First-principles data

| crystal | functional | remark | result |
|---|---|---|---|
| Si co-doped with B (10^18.65 cm⁻³) and Sn (10^19.1 cm⁻³) and grown at 1150 °C | HSE (25% exact exchange in Si, 33% in Ge) defect energies in mass action | - | log10 of the hole concentration in cm⁻³ 18.65; decimal logarithm of the solubility in atoms per cubic centimetre 19.59; supersaturation in energy terms -0.342 eV |
| GaAs (dopant: Zn, doping density: 10^19.7/cm³, growth: 1000 °C at anion share 0.65) | VASP (PBEsol with hybrid band edges) | - | log10 of the hole concentration in cm⁻³ 19.70; acceptor depth 0.0223 eV; decimal logarithm of the solubility in atoms per cubic centimetre 20.52; supersaturation in energy terms -0.366 eV |
| GaSb, doped with 10^15.6 cm⁻³ Cd and 10^18.3 cm⁻³ Se, grown at 400 °C with anion share 1 | VASP (PBEsol with hybrid band edges) | - | log10 of the hole concentration in cm⁻³ 8.264; acceptor depth 0.0118 eV; base-10 logarithm of the compensating charge per cubic centimeter 18.3; supersaturation in energy terms 0.388 eV |
| Cu₂O (dopant: N, doping density: 10^15.1/cm³, growth: 700 °C at anion share 1) | Our DFT code (r2SCAN) | - | log10 of the hole concentration in cm⁻³ 19.39 |
| sodium-doped SnO (10^20 cm⁻³) codoped with lead (10^19.4 cm⁻³) and grown at T = 300 °C with anion share 1 | VASP (PBEsol with hybrid band edges) | - | log10 of the hole concentration in cm⁻³ 20.00; base-10 logarithm of the compensating charge per cubic centimeter 15.68; decimal logarithm of the solubility in atoms per cubic centimetre 17.50; supersaturation in energy terms 0.500 eV |
| MoS2 with 45% WS2, doped with 10^20.43 cm⁻³ Nb, grown at 1100 °C with anion share 0.8 | VASP (PBEsol) | - | log10 of the hole concentration in cm⁻³ 20.43; decimal logarithm of the solubility in atoms per cubic centimetre 20.94; supersaturation in energy terms -0.383 eV |
| SnSe (dopant: K, doping density: 10^20.37/cm³, growth: 670 °C at anion share 1) | VASP (PBEsol with hybrid band edges) | - | log10 of the hole concentration in cm⁻³ 20.37; acceptor depth 0.00335 eV; base-10 logarithm of the compensating charge per cubic centimeter 17.85; supersaturation in energy terms 0.228 eV |
| Mg-doped (10^19.25 cm⁻³) GaAs alloyed with 25% GaP and grown at 725 °C with an anion share of 0.7 | VASP (PBEsol with hybrid band edges) | - | log10 of the hole concentration in cm⁻³ 18.74; acceptor depth 0.0250 eV; base-10 logarithm of the compensating charge per cubic centimeter 18.67; supersaturation in energy terms 0.284 eV |
| WS₂ doped with phosphorus (10^19.3 cm⁻³) and oxygen (10^16.6 cm⁻³) and annealed at 600 °C following growth at 1100 °C in 10^−4 bar of hydrogen with anion share 0.55 | Our DFT code (r2SCAN) | hydrogen from H2 or its compound with the anion, whichever gives it the lower chemical potential | log10 of the hole concentration in cm⁻³ 18.69; acceptor depth 0.113 eV; supersaturation in energy terms 0.0162 eV |
| WS2, doped with 10^18.5 cm⁻³ Ta, grown at 650 °C with anion share 0.3 | VASP (PBEsol) | - | log10 of the hole concentration in cm⁻³ 17.94; acceptor depth 0.110 eV; decimal logarithm of the solubility in atoms per cubic centimetre 20.71; supersaturation in energy terms -0.968 eV |
| MoS₂ (dopant: Nb, doping density: 10^20.7/cm³, growth: 700 °C at anion share 0.6) | VASP (PBEsol with hybrid band edges) | - | log10 of the hole concentration in cm⁻³ 20.70; decimal logarithm of the solubility in atoms per cubic centimetre 20.24; supersaturation in energy terms 0.440 eV |
| CuI, doped with 10^15.1 cm⁻³ Li and 10^15 cm⁻³ Cd, grown at 290 °C with anion share 1 | VASP (PBEsol with hybrid band edges) | - | log10 of the hole concentration in cm⁻³ 19.31; acceptor depth 0.150 eV; base-10 logarithm of the compensating charge per cubic centimeter 17.29; decimal logarithm of the solubility in atoms per cubic centimetre 21.35; supersaturation in energy terms -0.537 eV |
| ZnSe with 38% ZnS, doped with 10^15.6 cm⁻³ N, grown at 600 °C with anion share 0.35 and 10^0 bar of hydrogen, annealed at 600 °C | Our DFT code (r2SCAN) | hydrogen from H2 or its compound with the anion, whichever gives it the lower chemical potential | log10 of the hole concentration in cm⁻³ 15.59; supersaturation in energy terms -0.165 eV |
| GaP, doped with 10^17.85 cm⁻³ Be, grown at 650 °C with anion share 0.57 and 10^−1 bar of hydrogen, annealed at 550 °C | VASP (PBEsol with hybrid band edges) | - | log10 of the hole concentration in cm⁻³ 17.77; base-10 logarithm of the compensating charge per cubic centimeter 15.32; supersaturation in energy terms -0.208 eV |
| GaAs with 25% AlAs, doped with 10^18.6 cm⁻³ Be and 10^17.4 cm⁻³ Te, grown at 400 °C with anion share 1 and 10^−1 bar of hydrogen, annealed at 400 °C | Our DFT code (r2SCAN) | - | log10 of the hole concentration in cm⁻³ 18.57; supersaturation in energy terms 0.00589 eV |
| Si with 5% Ge, doped with 10^18.5 cm⁻³ Ga, grown at 700 °C | VASP (PBEsol) | - | log10 of the hole concentration in cm⁻³ 18.42; acceptor depth 0.0348 eV; supersaturation in energy terms -0.259 eV |